DFT results

| crystal | space group | theory | result |
|---|---|---|---|
| YLa3Ca3S8 | R-3m | r2SCAN+rVV10 | states at the Fermi level 0.29 per eV per atom |
| PuBO3 | P21/m | r2SCAN | electron mass (along b) 3.3 m_e; electron mass (along c) 3.9 m_e; electron mass (normal to the bc plane) 30 m_e |